Simulation summary

Task: estimate the r2SCAN+U result for CaClCuO3Sm [P4/nmm, #129].
Answer: quadrupole coupling size (Cu) 40.8 MHz, highest NQR line (Cu) 20.4 MHz, field gradient Vzz (Cl) 0.122 ×10²¹ V/m², field gradient's asymmetry (Cl) 0.00, quadrupole coupling size (Cl) 0.242 MHz and highest NQR line (Cl) 0.121 MHz